Simulation summary

- hydroxylated α-cristobalite SiO2(101) (single silanols, 4.9 OH/nm²), reaction Ta-O-H* + SiCl4 → Ta-O-SiCl3* + HCl (next cycle's ligand exchange; following O-H* + TaCl5 → O-TaCl4* + HCl and then O-TaCl4* + H2O → O-TaCl3(OH)* + HCl and then O-TaCl3(OH)* + H2O → O-TaCl2(OH)2* + HCl and then O-TaCl2(OH)2* + H2O → O-TaCl(OH)3* + HCl and then O-TaCl(OH)3* + H2O → O-Ta(OH)4* + HCl; the grafted Ta is bonded to one O and one OH of the surface), simulation cell of area 1.63 nm²: HSE06-D3(BJ)//r2SCAN+rVV10 theoretical energy gap of the unreacted thin slab including surface states 6.96 eV, top of the slab's occupied states referenced to vacuum before the step -8.42 eV, vacuum-referenced LUMO level of the slab prior to the reaction -1.46 eV, theoretical energy gap of the reacted thin slab including surface states once any gaseous product has left 6.64 eV, E_HOMO − E_vac of the slab after the reaction step with any gaseous product removed -8.88 eV, position of the reacted slab's lowest empty electronic state relative to E_vac after release of any product gas -2.24 eV
- diffusion of the pair of substitutional S and a vacancy on Si sites in bulk tetragonal MoSi2: RPBE (remark: the same calculation in r2SCAN missed its lab check) migration energy 1.05 eV
- amorphous In-Ga-Zn oxide (In:Ga:Zn = 1:2:1), O atom (neighbours Ga at 1.85 Å (which has 4 O), Ga at 1.90 Å (5 O), Ga at 2.05 Å (5 O)), defect-free, quenched sample 8, 1 eV broadening, energy scale calibrated to ZnO's measured peak: LAK with a full core hole on r2SCAN geometries (remark: such values missed their lab check; a learned potential made the glass) oxygen K-edge XAS onset (0.25 Mb cross-section threshold) 532.26 eV, spectral centroid Ec of the oxygen K-edge absorption in the range 528 to 548 eV 538.65 eV, energy position of peak 1 of 3 in the O K-edge X-ray absorption near-edge structure 535.1 eV, E_peak (O K-edge XAS, 2nd of 3 peaks) 538.9 eV, E_peak (O K-edge absorption, peak 3 of 3) 542.7 eV
- elementary step NH3* + F* → NH2* + HF* on Ir(100): optB88-vdW//rev-vdW-DF2 (remark: not checked against measurements) energy change of the surface reaction, each species adsorbed on its own 0.16 eV
- monoclinic HfO2, pair made of strontium replacing hafnium and fluorine replacing oxygen, charge 0, spin 1/2, on the O site with 3 Hf at a mean 2.08 Å, about C1 symmetry, nucleus: F with 2 Hf at 2.07 to 2.20 Å and 1 Sr at 2.30 Å, part of the defect, 3.09 Å from the atom with the most spin: DD-PBE0 on HSE06 geometries (remark: this charge is never the stable one) ¹⁹F isotropic hfc constant -0.67 MHz, anisotropic hf coupling A_aniso of ¹⁹F (A∥ = A_iso + 2A_aniso) 1.79 MHz, Voronoi spin population of the atom 0.000 electrons
- alpha-Al2O3, cobalt in an interstitial position, defect charge +1, spin moment 2 μB, concentration 1·10²⁰ cm⁻³, neglecting scattering by free electrons and holes: r2SCAN + T-matrix and Boltzmann transport (remark: this method missed its lab check on dopants that give free carriers; the defect's scattering is probably a little low; leaves out scattering by the defect's spin or reorientation) average defect scattering rate of 2 THz phonons from the force-constant difference alone 0.73 ns⁻¹, average defect scattering rate of 3 THz phonons from the force-constant difference alone 4.1 ns⁻¹, average defect scattering rate of 4 THz phonons from the force-constant difference alone 14 ns⁻¹, average defect scattering rate of 6 THz phonons from the force-constant difference alone 74 ns⁻¹, average defect scattering rate of 8 THz phonons from the force-constant difference alone 150 ns⁻¹, average defect scattering rate of 12 THz phonons from the force-constant difference alone 150 ns⁻¹
- SiH3/Si-terminated NiSi2(111) with an Ni precoverage of 15.6 nm⁻², A = 1.15 nm²: rev-vdW-DF2 (remark: this method missed its lab check on clean surfaces) formation energy (reference species: SiH4(g), H2(g)) -1.77 eV, coverage-induced change in adsorption energy from the clean surface (positive if weaker) -1.12 eV
- aqueous conversion of [Ta(C5H9NO2)(OH)5] (octahedral, singlet, ligand bound by 1 carboxyl O, protonated at amine N) to [Ta(C5H8NO2)(OH)4] (octahedral, singlet, ligand bound by 1 amine N and 1 carboxyl O), balanced by liquid water; ligand, in any protonation state: L-prolinate: PBE0-D3(BJ)/SMD//B3LYP-D4 with no outer waters (remark: not checked against measurements) ΔG°(25 °C) -18.2 kJ/mol